DFT results

## SnI2Cl6 (space group Imm2)
rev-vdW-DF2 results
magnetic moment: 0.00 μB/atom

## TiHgCs2Cl6 (space group Fm-3m)
r²SCAN+rVV10 results
magnetic moment: 0.00 μB/atom

## PtSr6As (space group R-3)
r²SCAN results
magnetic moment: 0.14 μB/atom

## Sn4Sc (space group Cmcm)
r²SCAN results
magnetic moment: 0.00 μB/atom

## AlMo2Si3 (space group C2)
r²SCAN results
magnetic moment: 0.00 μB/atom

## BeSi2As2 (space group I4_1/amd)
r²SCAN results
magnetic moment: 0.00 μB/atom

## UCsO3Cl (space group P2_1/m)
r²SCAN+rVV10 results
magnetic moment: 0.00 μB/atom

## Zn2LiRbTe3 (space group Ama2)
r²SCAN results
magnetic moment: 0.00 μB/atom

## BeZnBr7Cl (space group C2/c)
r²SCAN+rVV10 results
magnetic moment: 0.00 μB/atom

## InNO2Cl2 (space group Imm2)
rev-vdW-DF2 results
magnetic moment: 0.00 μB/atom

## AlSrLi3Te4 (space group P-43m)
r²SCAN results
magnetic moment: 0.00 μB/atom

## Pb2CoAc (space group Cmcm)
PBEsol results
magnetic moment: 0.00 μB/atom

## Na9H4F5 (space group Immm)
HSE06+D3 results
magnetic moment: 0.00 μB/atom

## PaRuSn (space group C2/m)
r²SCAN results
magnetic moment: 0.00 μB/atom

## potassium magnesium phosphate (space group Pna2_1)
r²SCAN+rVV10 results
magnetic moment: 0.00 μB/atom

## Li3Al2Nb3O12 (space group R3)
r²SCAN results
magnetic moment: 0.00 μB/atom

## Ta2BaRb2O7 (space group I4/mmm)
r²SCAN results
magnetic moment: 0.00 μB/atom

## BaLiP (space group P4/nmm)
r²SCAN+rVV10 results
magnetic moment: 0.00 μB/atom

## MgBaPBr (space group P3m1)
r²SCAN+rVV10 results
magnetic moment: 0.00 μB/atom

## ScNi (space group Pm-3m)
PBEsol results
magnetic moment: 0.00 μB/atom

## LaIrSi (space group I41md)
PBE results
magnetic moment: 0.00 μB/atom

## LaPO4 (space group I41/a)
r²SCAN results
magnetic moment: 0.00 μB/atom

## Cs2AgIrF6 (space group Fm-3m)
r²SCAN+rVV10 results
magnetic moment: 0.00 μB/atom

## WTeBr4 (space group I4)
r²SCAN+rVV10 results
magnetic moment: 0.00 μB/atom

## Ga2GeO5 (space group C2/c)
r²SCAN results
magnetic moment: 0.00 μB/atom

## AlScLi2 (space group Fm-3m)
r²SCAN results
magnetic moment: 0.00 μB/atom

## BiKF4 (space group Pmmn)
r²SCAN results
magnetic moment: 0.00 μB/atom

## HgCaLi (space group P-6m2)
PBEsol results
magnetic moment: 0.00 μB/atom

## CoThSb (space group P6_3mc)
r²SCAN results
remark: the magnetic order is undecided
magnetic moment: 0.00 μB/atom

## Chevrel Mo6LiS8
PBEsol results
magnetic moment: 0.00 μB/atom

## TmLaO3 (space group Pnma)
r²SCAN results
remark: 4f moments left out
magnetic moment: 0.00 μB/atom

## KAuI2 (space group C2/m)
r²SCAN+rVV10 results
magnetic moment: 0.00 μB/atom